First-principles data

- BMe3 adsorbed on amorphous SiO2 with 4.1 OH per nm², coverage 0.69 × 10¹⁴ cm⁻², molecular state: HSE06-D3//r²SCAN+rVV10 (remark: the same calculation in r2SCAN+rVV10 missed its lab check; one small patch, and a learned potential made the glass; the surface is metastable, as it has a lower form) adsorbate binding energy E_b (more negative = stronger binding) -0.63 eV